[r2SCAN] Sn5(PO4)6 (R-3): shear modulus μ = 50.2 GPa, Young's modulus E = 122 GPa, Poisson ratio (ν) = 0.21, density ρ = 4.12 g/cm³, incompressibility K = 66.0 GPa, A^U = 0.56
[r2SCAN] Zr3Zn3Ga (Imm2): shear modulus μ = 69.5 GPa, Young's modulus E = 173 GPa, Poisson ratio (ν) = 0.25, density ρ = 7.05 g/cm³, incompressibility K = 113 GPa, A^U = 0.35
[r2SCAN] Pd3Ag (Pm-3m): shear modulus μ = 48.7 GPa, Young's modulus E = 133 GPa, Poisson ratio (ν) = 0.36, density ρ = 11.5 g/cm³, incompressibility K = 158 GPa, A^U = 1.3
[r2SCAN+rVV10] Tl2SiS3 (P-1): shear modulus μ = 9.4 GPa, Young's modulus E = 24.8 GPa, Poisson ratio (ν) = 0.31, density ρ = 5.71 g/cm³, incompressibility K = 21.4 GPa, A^U = 3.2 [lab value: density 5.57 g/cm³ (triclinic, calculated from lattice parameters, X-ray)]
[r2SCAN+U] MnGaNbO6 (P4_2nm): shear modulus μ = 113 GPa, Young's modulus E = 292 GPa, Poisson ratio (ν) = 0.29, density ρ = 5.61 g/cm³, incompressibility K = 227 GPa, A^U = 1.3
[r2SCAN] MgTiPt2Bi2 (I-42d): shear modulus μ = 41.6 GPa, Young's modulus E = 111 GPa, Poisson ratio (ν) = 0.33, density ρ = 11.2 g/cm³, incompressibility K = 109 GPa, A^U = 0.05
[r2SCAN] Dion–Jacobson layered perovskite CsBiNb2O7: shear modulus μ = 39.6 GPa, Young's modulus E = 98.1 GPa, Poisson ratio (ν) = 0.24, density ρ = 6.19 g/cm³, incompressibility K = 61.1 GPa, A^U = 0.76
[r2SCAN+rVV10] TeOF2 (P2_1): shear modulus μ = 17.3 GPa, Young's modulus E = 43.3 GPa, Poisson ratio (ν) = 0.25, density ρ = 5.16 g/cm³, incompressibility K = 29.1 GPa, A^U = 4.2
[r2SCAN] Hg2Os2O7 (Fd-3m): shear modulus μ = 86.3 GPa, Young's modulus E = 225 GPa, Poisson ratio (ν) = 0.30, density ρ = 10.9 g/cm³, incompressibility K = 192 GPa, A^U = 0.15
[r2SCAN] ordered Sr0.875Ca0.125 (Fm-3m): shear modulus μ = 6.2 GPa, Young's modulus E = 16.0 GPa, Poisson ratio (ν) = 0.28, density ρ = 2.45 g/cm³, incompressibility K = 12.2 GPa, A^U = 7.9
[r2SCAN+U] V2O3 (P1): shear modulus μ = 72.5 GPa, Young's modulus E = 190 GPa, Poisson ratio (ν) = 0.31, density ρ = 4.80 g/cm³, incompressibility K = 151 GPa, A^U = 0.71 [lab value: V2O3 (corundum, R-3c): density 4.87 g/cm³ (given as specific gravity); V2O3 (α-Al2O3 type (trigonal), R-3c): shear modulus 80.18 GPa (single crystal, 273 K, Hill average, ultrasonic pulse), Poisson's ratio 0.294 (single crystal, 298 K, Hill average, ultrasonic pulse), bulk modulus 165.79 GPa (single crystal, 273 K, isothermal, Hill average, ultrasonic pulse)]
[r2SCAN+rVV10] Cs2PaSeI5 (I4mm): shear modulus μ = 6.7 GPa, Young's modulus E = 17.3 GPa, Poisson ratio (ν) = 0.29, density ρ = 5.10 g/cm³, incompressibility K = 13.6 GPa, A^U = 0.60